compound & case & theory & lattice contribution to the thermal conductivity along a within one grain of size 100 nm [W/m-K] & κ_L along b in a single 100 nm grain [W/m-K] & κ_L along c in a single 100 nm grain [W/m-K] \\
\hline
manganotapiolite (MnTa2O6) & at a temperature of 600 K & r2SCAN+U & 3.0 & 3.0 & 2.6 \\